Simulation summary

InGaHf2Se6 (P3m1) | r²SCAN+rVV10 | calculated bandgap 0.68 eV